wurtzite aluminum nitride, Mg–Si defect pair (Mg_Al–Si_Al), charge +1, spin 1/2, about C1 symmetry, nucleus: Mg with 4 N at 1.98 to 2.24 Å, part of the defect, 2.24 Å from the atom with the most spin / PBEsol on HSE06 geometries / C_Q(²⁵Mg): 16.5 MHz / integrated spin magnetization in the atom's Voronoi volume: 0.018 electrons